Calculated properties

| Formula | Symmetry | System | Method | Remark | Maximum zone-center phonon frequency (no LO-TO splitting) [cm-1] |
|---|---|---|---|---|---|
| YRhPO | P4/nmm, no. 129 | - | SevenNet-l3i5 (machine-learned potential) | without LO-TO splitting | 525 |
| fct FePt | - | uniaxial strain ∥ [100]: +1% | DFT (PBEsol) | without LO-TO splitting | 238 |